PtAl2 [Fm-3m], Ar trapped at a vacancy of Al, Ar next to 4 Pt and 6 Al by r2SCAN -> shortest argon-platinum distance 2.76 Å, shortest argon-aluminum distance 3.08 Å, distance from Ar to the nearest ideal Al lattice site (vacant) 0.00 Å
diamond-cubic germanium [Fd-3m, #227], defect pair of a vacancy and F in an interstitial position, at the measured lattice, charge 0, spin 1/2, about Cs symmetry, nucleus: Ge with 3 Ge at 2.46 to 2.57 Å and 1 F at 2.82 Å, 3.75 Å from the atom with the most spin, mean of 2 alike by PBEsol on HSE06 geometries (remark: sensitive to the k-mesh) -> net spin within the atom's Voronoi cell 0.018 electrons
β-phase Si3N4(0001) with surface densities of 6.0 nm⁻² for fluorine and 6.0 nm⁻² for NH, ligand transfer F* + AlCl2(CH3) → Cl* + AlFCl(CH3), which hands Cl to a top Si atom (originally bonded to 3 N and 1 F), surface area of 1.50 nm² per cell by r2SCAN+rVV10 (remark: this method missed its lab check on barriers; a higher saddle may lie on the way; a lower path may exist) -> Ea from the adsorbed state 1.51 eV, transition-state energy vs. reactants at infinite separation 0.57 eV, transition-state energy relative to the adsorbed products 1.17 eV
amorphous InGaZnO4 (quenching rate = 270 K/ps) with one O atom replaced by F, where the removed O had bonds to Ga (1.90 Å), Zn (1.98 and 2.05 Å) and In (2.19 Å) by HISS (remark: a learned potential made the glass; not checked against measurements; one site in one model) -> Fermi level, counted upwards from the conduction band minimum, at which the ion takes two electrons and parts into a neutral O vacancy and a distant ion (charge +1) 0.44 eV